Computed values

DFT-LDA gives S₆TaWZr (Cm) (remark: doubtful: it includes the strain energy of another functional's geometry) a formation energy of -1.30 eV/atom.
r²SCAN predicts that silver thioarsenate (Ag₃AsS₄) (Pmn2₁) has a formation energy of -0.16 eV/atom.
PET-MAD-S 1.6 (machine-learned potential) gives AgIn₅Y₆ (Cmmm) a formation energy of -0.58 eV/atom.
GGA-PBEsol gives Fe₇Pb (I4/mmm) a formation energy of 0.21 eV/atom.
r²SCAN predicts that O₁₁Sr₄Zr₄ (Amm2) has a formation energy of -3.45 eV/atom.
r²SCAN gives AgP3O8 (C2/m) a formation energy of -1.96 eV/atom.
OFR2 gives Al₃Bi₃In₃P₂Sb (Pmm2) a formation energy of -0.12 eV/atom.
r²SCAN gives Rh2Al3 (Fddd) a formation energy of -0.91 eV/atom.